Simulation summary

## Cs3Ga13As10 (R-3, rhombohedral)
r2SCAN+rVV10 results
computed electronic band gap: 0.6 eV

## Li2Ba2Mg2Al2GeSiN8 (C2, monoclinic)
r2SCAN results
enthalpy of formation: -1.1 eV atom⁻¹

## antiperovskite La3InN
PBEsol results
shear modulus G: 45 GPa
E: 112 GPa

## Zr5Ge3O16 (P-4)
PBEsol results
bulk modulus: 218 GPa

## (1 0 0) Ag8NbP7N16 surface (P-4, tetragonal)
r2SCAN results
surface energy: 1.5 J/m^2

## W2MnB4 (Immm, orthorhombic)
r2SCAN results
volume: 9 Å³ per atom

## N-phase NaNbO3, element: O
r2SCAN, with a core hole results
mean EB(O 1s) with the core hole included: 527.64 eV
span of 1s XPS binding energies over all oxygen sites: 0.00 eV

## (1 0 0) NaLaTa2O7 surface (Imma, orthorhombic)
r2SCAN results
surface energy: 1.2 J/m^2

## Lu15CuTi16O56 (C2/m, monoclinic)
HSE06 results
computed E_gap with SO coupling: 1.90 eV

## Hf3C2Sb2 (R-3m)
r2SCAN results
net spin moment: 0.0 Bohr magnetons per atom

## (1 2 0) CuAlS2 surface (Pna21, orthorhombic)
r2SCAN+rVV10 results
surface energy: 0.8 J/m^2

## NaTiSe4 (P21/c, monoclinic)
r2SCAN results
bulk modulus: 22 GPa